Simulation summary

Formula  System  Functional  Remark  Spontaneous polarization normal to (111) (counted from cubic fluorite) [μC/cm²]
bulk polar (Pca21) Hf0.5Zr0.5O2  ordered alloy, at -1% biaxial strain in its (111) plane  r2SCAN+rVV10  not checked against measurements  33.8